DFT (r2SCAN) gives Se substituting for As at the As core of a 90° Shockley partial in gallium monoarsenide (GaAs) (space group #216) (Burgers vector 1/6⟨112⟩, line along ⟨110⟩, glide plane (111), core structure: glide set, with the double-period reconstruction, one defect per 16.0 Å of line) (remark: not checked against measurements; includes the potential of a charged line, which depends on the cell) a core-site defect level (-1/-2) above bulk E$_{v}$ of 0.51 eV and a core-site defect level (-2/-3) above bulk E$_{v}$ of 0.68 eV.
DFT (r2SCAN) predicts that Be replacing Al at an edge-type threading dislocation with an a-type Burgers vector in aluminium nitride (AlN) (space group #186) (Burgers vector 1/3⟨11-20⟩, line along [0001], glide plane (1-100), core structure: 4 ring, one defect per 10.0 Å of line) (remark: not checked against measurements) has a core-site defect level (0/-1) above bulk E$_{v}$ of 1.07 eV and a charge transition level ε(0/-1) in the bulk, relative to the VBM of 0.51 eV.
DFT (r2SCAN) predicts that interstitial Mg at the perfect 60° dislocation in elemental silicon (Si) (space group #227) (Burgers vector 1/2⟨110⟩, line along ⟨110⟩, glide plane (111), core structure: glide set, with a 5/7 ring and its core atoms paired along the line, one defect per 15.4 Å of line) (remark: not checked against measurements) has a core-site defect level (+1/0) above bulk E$_{v}$ of 0.30 eV and a charge transition level ε(+2/+1) in the bulk, relative to the VBM of 0.58 eV.
DFT (r2SCAN) predicts that O on P's site at the In core of the 90° Shockley partial in InP (space group F-43m) (Burgers vector 1/6⟨112⟩, line along ⟨110⟩, glide plane (111), core structure: glide set, with the double-period reconstruction, one defect per 16.7 Å of line) (remark: not checked against measurements) has a charge transition level ε(+1/0) in the bulk, relative to the VBM of 0.87 eV.
DFT (r2SCAN) gives Li_i at a pure-edge threading dislocation with b = 1/3⟨11-20⟩ in carborundum (SiC) (space group #186) (4H, Burgers vector b = 1/3⟨11-20⟩, dislocation line ∥ [0001], (1-100) glide plane, most stable core found, one defect every 10.1 Å along the dislocation) (remark: not checked against measurements) a core-site defect level (+1/-1) above bulk E$_{v}$ of 0.96 eV.
DFT (r2SCAN) predicts that the Al vacancy at the As core of the 90° Shockley partial in AlAs (space group F-43m) (Burgers vector 1/6⟨112⟩, line along ⟨110⟩, glide plane (111), core structure: glide set, with the double-period reconstruction, one defect per 16.1 Å of line) (remark: not checked against measurements) has a charge transition level ε(+3/+1) in the bulk, relative to the VBM of 0.27 eV, a charge transition level ε(+1/0) in the bulk, relative to the VBM of 0.34 eV, a charge transition level ε(0/-1) in the bulk, relative to the VBM of 0.56 eV, a charge transition level ε(-1/-2) in the bulk, relative to the VBM of 0.85 eV and a charge transition level ε(-2/-3) in the bulk, relative to the VBM of 1.19 eV.